Within optB88-vdW, the (010) surface of Ba3Au4Cu2 (space group C2/m) (6.9 Å film) (remark: doubtful: it includes the strain energy of another functional's geometry) is found to have a γ_surf of 1.02 J/m2.
Within r2SCAN+SOC, the (10-10) surface of Ti2Ru3Ga (space group P-3m1) (11.1 Å film) (remark: doubtful: it includes the strain energy of another functional's geometry) is found to have a γ_surf of 2.71 J/m2.
The (11-20) surface of CaSb (space group P63/mmc) (14.2 Å film) was studied in r2SCAN+SOC (remark: doubtful: the k-mesh, or the interpolation on it, may be too coarse), where its γ_surf equals 0.57 J/m2.
Within r2SCAN+rVV10, a Ga5P2AsSb2(010) slab (space group Imm2, no. 44) (t_film = 8.1 Å) is found to have a γ_surf of 0.77 J/m2.
a Ga2AlP3(100) slab (space group C2, no. 5) (t_film = 17.3 Å) was studied in r2SCAN+D4 (remark: doubtful: it includes the strain energy of another functional's geometry), where its γ_surf equals 1.14 J/m2.
Within r2SCAN+rVV10+SOC, the (11-20) surface of GaAlAs2 (space group P-3m1) (7.5 Å film) (remark: doubtful: it includes the strain energy of another functional's geometry) is found to have a γ_surf of 0.48 J/m2.
Within HISS, a ZrGe3(001) slab (space group Cmcm, no. 63) (t_film = 7.6 Å) (remark: doubtful: it includes the strain energy of another functional's geometry) is found to have a γ_surf of 1.08 J/m2.
Within r2SCAN, a SrInP(100) slab (space group Pnma, no. 62) (t_film = 14.8 Å) is found to have a γ_surf of 0.82 J/m2.